NbSe<sub>2</sub>, ultrathin sheet
functional: PBE
theoretical energy gap between occupied and unoccupied states: 0.000 eV